PBEsol run on polar orthorhombic (Pca21) HfO2 with Al on 12.5% of the cation sites and compensating vacancies on 3.12% of the O sites, Hf28Al4O62 SQS (one configuration), (111) film strained biaxially by -2%, collective polarization reversal with role reversal of polar and spacer layers (remark: not checked against measurements; a more distorted form of the stress-free polar phase is lower) finished: energy of the reversed state relative to the start, with the dopants left in place = -21.5 meV per formula unit, spontaneous polarization (half the charge switched along c) = 38.9 μC/cm²
PBEsol run on Si,Ce-codoped polar orthorhombic ZrO2 (Pca2₁) with 3.12% Si and 3.12% Ce on the cation sites, σ = 0, Zr30SiCeO64 SQS (one configuration), homogeneous P reversal through P4_2/nmc (remark: not checked against measurements) finished: energy of the reversed state relative to the start, with the dopants left in place = -5.0 meV per formula unit, spontaneous polarization (half the charge switched along c) = 43.0 μC/cm²
r2SCAN+rVV10 run on polar orthorhombic (Pca21) HfO2 with uncompensated vacancies on 3.12% of the O sites, (001) film at +2% biaxial strain, Hf32O62 cell, uniform polarization reversal through the tetragonal structure (remark: not checked against measurements; the tetragonal structure is no minimum here, so the path may pass by others) finished: energy of the reversed state relative to the start, with the dopants left in place = 0.0 meV per formula unit, spontaneous polarization (half the charge switched along c) = 48.8 μC/cm²
r2SCAN+rVV10 run on Ca,Ta-codoped polar orthorhombic HfO2 (Pca2₁) with 3.12% Ca and 6.25% Ta on the cation sites, zero stress, single Hf29Ta2CaO64 SQS cell, homogeneous polarization switching with polar and spacer layers interchanged (remark: not checked against measurements) finished: energy of the reversed state relative to the start, with the dopants left in place = -0.1 meV per formula unit, spontaneous polarization (half the charge switched along c) = 54.2 μC/cm²
PBEsol run on polar orthorhombic (Pca21) HfO2 with Al on 6.25% of the cation sites and H on 3.12% of the anion sites, stress-free, one quasi-random Hf30Al2O62H2 cell, uniform polarization reversal with the polar and spacer layers swapping roles (remark: not checked against measurements) finished: energy of the reversed state relative to the start, with the dopants left in place = 33.9 meV per formula unit, spontaneous polarization (half the charge switched along c) = 48.3 μC/cm²
r2SCAN run on polar orthorhombic (Pca21) HfO2 with Sc on 12.5% of the cation sites and compensating vacancies on 3.12% of the O sites, (001) film at +2% biaxial strain, one quasi-random Hf28Sc4O62 cell, uniform polarization reversal through the tetragonal structure (remark: not checked against measurements; the tetragonal structure is distorted) finished: energy of the reversed state relative to the start, with the dopants left in place = 37.8 meV per formula unit, spontaneous polarization (half the charge switched along c) = 40.9 μC/cm²
PBEsol run on polar orthorhombic (Pca21) Hf0.5Zr0.5O2 with Sn on 6.25% of the cation sites, (001) film at +2% biaxial strain, one quasi-random Hf15Zr15Sn2O64 cell, uniform polarization reversal through the tetragonal structure (remark: not checked against measurements; the tetragonal structure is no minimum here, so the path may pass by others) finished: energy of the reversed state relative to the start, with the dopants left in place = 1.7 meV per formula unit, spontaneous polarization (half the charge switched along c) = 43.7 μC/cm²
PBEsol run on Pca2₁ Hf0.5Zr0.5O2 with 6.25% Sc on cation sites and 3.12% H on anion sites, zero stress, single Hf15Zr15Sc2O62H2 SQS cell, homogeneous polarization switching with polar and spacer layers interchanged (remark: not checked against measurements) finished: energy of the reversed state relative to the start, with the dopants left in place = 18.9 meV per formula unit, spontaneous polarization (half the charge switched along c) = 52.8 μC/cm²
r2SCAN run on ZrO2:Ce (Pca2₁, Ce on 6.25% of cation sites), film orientation (001), biaxial strain +2%, one Zr30Ce2O64 SQS, switching path: uniform, via tetragonal (remark: not checked against measurements; the tetragonal structure is no minimum here, so the path may pass by others) finished: energy of the reversed state relative to the start, with the dopants left in place = 2.7 meV per formula unit, spontaneous polarization (half the charge switched along c) = 40.0 μC/cm²
r2SCAN run on ZrO2:Ti (Pca2₁, Ti on 12.5% of cation sites), Zr28Ti4O64 SQS (one configuration), (111) film strained biaxially by +2%, collective polarization reversal with role reversal of polar and spacer layers (remark: not checked against measurements; the polar phase is strongly distorted) finished: energy of the reversed state relative to the start, with the dopants left in place = -1.5 meV per formula unit, spontaneous polarization (half the charge switched along c) = 28.7 μC/cm²
LDA run on polar Pca2₁ ZrO2 with anion-site N at 3.12% and charge-compensating O vacancies at 1.56% of the O sites, (111) film, +2% biaxial, Zr32O61N2 cell, coherent reversal (tetragonal pathway) (remark: not checked against measurements; the tetragonal structure is distorted) finished: energy of the reversed state relative to the start, with the dopants left in place = 6.6 meV per formula unit, spontaneous polarization (half the charge switched along c) = 46.1 μC/cm²
r2SCAN+rVV10 run on polar orthorhombic (Pca21) HfO2 with Gd on 6.25% of the cation sites and compensating vacancies on 1.56% of the O sites, film orientation (001), biaxial strain +3%, one Hf30Gd2O63 SQS, switching path: uniform, via tetragonal (remark: not checked against measurements) finished: energy of the reversed state relative to the start, with the dopants left in place = 20.2 meV per formula unit, spontaneous polarization (half the charge switched along c) = 37.0 μC/cm²